First-principles data

rhombohedral K3Na3Sb2AsH3 [R3] / DFT (PBEsol) / aggregate compressional wave velocity VP: 3.082 km s⁻¹ / transverse sound velocity vt of the polycrystalline aggregate: 1.639 km s⁻¹ / θD^el: 182.5 K
orthorhombic GaAl5P3As3 [Pmm2] / DFT (PBEsol) / aggregate compressional wave velocity VP: 6.397 km s⁻¹ / transverse sound velocity vt of the polycrystalline aggregate: 3.599 km s⁻¹ / θD^el: 428.0 K
Ta2CrMn2V [C2/m] / DFT (PBEsol) / aggregate compressional wave velocity VP: 5.505 km s⁻¹ / transverse sound velocity vt of the polycrystalline aggregate: 2.681 km s⁻¹ / θD^el: 377.8 K
B2 YAg / PET-OMAD-S (machine-learned potential) / aggregate compressional wave velocity VP: 3.834 km s⁻¹ / transverse sound velocity vt of the polycrystalline aggregate: 1.971 km s⁻¹ / θD^el: 231.2 K
cubic LiCu3TiTe4 [P-43m] / PET-MAD-S 1.6 (machine-learned potential) / aggregate compressional wave velocity VP: 3.169 km s⁻¹ / transverse sound velocity vt of the polycrystalline aggregate: 1.509 km s⁻¹ / θD^el: 172.5 K
cubic Sr3SiO5 [P-43m] / rigid-ion Morse (force field) / aggregate compressional wave velocity VP: 5.230 km s⁻¹ / transverse sound velocity vt of the polycrystalline aggregate: 2.752 km s⁻¹ / θD^el: 360.2 K
monoclinic Sn3GeSe4 [Cm] / DFT (LDA) / aggregate compressional wave velocity VP: 2.392 km s⁻¹ / transverse sound velocity vt of the polycrystalline aggregate: 1.188 km s⁻¹ / θD^el: 128.6 K
Cu2AlInSeSTe2 [P1] / DFT (PBEsol) / aggregate compressional wave velocity VP: 4.183 km s⁻¹ / transverse sound velocity vt of the polycrystalline aggregate: 2.123 km s⁻¹ / θD^el: 244.2 K
cubic SrCaAgSb [F-43m] / AM05 / aggregate compressional wave velocity VP: 3.712 km s⁻¹ / transverse sound velocity vt of the polycrystalline aggregate: 2.174 km s⁻¹ / θD^el: 235.9 K
orthorhombic HfTaNi4Si4 [Cmmm] / DFT (PBEsol) / aggregate compressional wave velocity VP: 5.881 km s⁻¹ / transverse sound velocity vt of the polycrystalline aggregate: 3.031 km s⁻¹ / θD^el: 431.0 K
tetragonal V2IrRh5 [I4/mmm] / DFT (PBEsol) / aggregate compressional wave velocity VP: 6.603 km s⁻¹ / transverse sound velocity vt of the polycrystalline aggregate: 3.861 km s⁻¹ / θD^el: 537.9 K
monoclinic Cs2AgAuCd2Se4 [C2/m] / DFT (PBEsol) / aggregate compressional wave velocity VP: 2.221 km s⁻¹ / transverse sound velocity vt of the polycrystalline aggregate: 1.151 km s⁻¹ / θD^el: 123.7 K
monoclinic Ca2Al4SeS7 [Pm] / DFT (PBEsol) / aggregate compressional wave velocity VP: 5.329 km s⁻¹ / transverse sound velocity vt of the polycrystalline aggregate: 3.046 km s⁻¹ / θD^el: 361.7 K
cubic Hf2MoCu [Fm-3m] / PET-OMAD-S (machine-learned potential) / aggregate compressional wave velocity VP: 4.194 km s⁻¹ / transverse sound velocity vt of the polycrystalline aggregate: 2.098 km s⁻¹ / θD^el: 272.6 K
tetragonal LiFeI4 [I-4] / DFT (PBEsol) / aggregate compressional wave velocity VP: 1.697 km s⁻¹ / transverse sound velocity vt of the polycrystalline aggregate: 0.935 km s⁻¹ / θD^el: 93.36 K
monoclinic CaIn4BiSb [Cm] / DFT (PBEsol) / aggregate compressional wave velocity VP: 2.680 km s⁻¹ / transverse sound velocity vt of the polycrystalline aggregate: 1.064 km s⁻¹ / θD^el: 120.0 K
Zr6AgGa [Pm-3] / SevenNet-l3i5 (machine-learned potential) / aggregate compressional wave velocity VP: 4.207 km s⁻¹ / transverse sound velocity vt of the polycrystalline aggregate: 1.873 km s⁻¹ / θD^el: 226.9 K
monoclinic Na3LiCu4S4 [C2/m] / DFT (PBEsol) / aggregate compressional wave velocity VP: 4.817 km s⁻¹ / transverse sound velocity vt of the polycrystalline aggregate: 2.601 km s⁻¹ / θD^el: 337.3 K
zinc-blende SiGe [F-43m], pressurized to 3 GPa / PET-OMAD-S (machine-learned potential) / aggregate compressional wave velocity VP: 6.102 km s⁻¹ / transverse sound velocity vt of the polycrystalline aggregate: 3.377 km s⁻¹ / θD^el: 409.6 K
BeZnCd2SeTe3 [Amm2] / HISS+SOC / aggregate compressional wave velocity VP: 3.859 km s⁻¹ / transverse sound velocity vt of the polycrystalline aggregate: 2.046 km s⁻¹ / θD^el: 223.6 K
cubic NiAuIn [F-43m] / PET-OMat-S (machine-learned potential) / aggregate compressional wave velocity VP: 3.398 km s⁻¹ / transverse sound velocity vt of the polycrystalline aggregate: 1.349 km s⁻¹ / θD^el: 171.5 K
rhombohedral Ti2Cr3Mo [R-3m] / DFT (PBEsol) / aggregate compressional wave velocity VP: 6.666 km s⁻¹ / transverse sound velocity vt of the polycrystalline aggregate: 3.252 km s⁻¹ / θD^el: 452.9 K
orthorhombic TaW3Nb2 [Cmm2] / DFT (PBEsol) / aggregate compressional wave velocity VP: 4.920 km s⁻¹ / transverse sound velocity vt of the polycrystalline aggregate: 2.477 km s⁻¹ / θD^el: 324.6 K
tetragonal Cu2AlGaTe4 [I-4] / DFT (PBEsol) / aggregate compressional wave velocity VP: 4.019 km s⁻¹ / transverse sound velocity vt of the polycrystalline aggregate: 2.138 km s⁻¹ / θD^el: 237.4 K
tetragonal Fe2AlGe [P4/mmm] / DFT (PBEsol) / aggregate compressional wave velocity VP: 6.897 km s⁻¹ / transverse sound velocity vt of the polycrystalline aggregate: 3.878 km s⁻¹ / θD^el: 571.9 K
tetragonal Cs3RbMg4Bi4 [I4mm] / DFT (PBEsol) / aggregate compressional wave velocity VP: 2.461 km s⁻¹ / transverse sound velocity vt of the polycrystalline aggregate: 1.438 km s⁻¹ / θD^el: 142.6 K
BaCd4La [F-43m] / PET-OMat-S (machine-learned potential) / aggregate compressional wave velocity VP: 2.719 km s⁻¹ / transverse sound velocity vt of the polycrystalline aggregate: 1.326 km s⁻¹ / θD^el: 144.9 K
monoclinic LiNiO2 [P2_1/c] / DFT (PBEsol) / aggregate compressional wave velocity VP: 6.797 km s⁻¹ / transverse sound velocity vt of the polycrystalline aggregate: 3.790 km s⁻¹ / θD^el: 620.2 K
Ba8PdPtP2 [C2/m] / DFT (PBEsol) / aggregate compressional wave velocity VP: 2.146 km s⁻¹ / transverse sound velocity vt of the polycrystalline aggregate: 1.064 km s⁻¹ / θD^el: 99.35 K
cubic Sc4Ru3Ir [Im-3m] / DFT (PBEsol) / aggregate compressional wave velocity VP: 5.414 km s⁻¹ / transverse sound velocity vt of the polycrystalline aggregate: 2.821 km s⁻¹ / θD^el: 373.2 K
cubic YAg4In [F-43m] / DFT (PBEsol) / aggregate compressional wave velocity VP: 4.176 km s⁻¹ / transverse sound velocity vt of the polycrystalline aggregate: 2.194 km s⁻¹ / θD^el: 271.9 K
Ca4LaYN4 [P2/m] / DFT (PBEsol) / aggregate compressional wave velocity VP: 4.634 km s⁻¹ / transverse sound velocity vt of the polycrystalline aggregate: 2.293 km s⁻¹ / θD^el: 279.8 K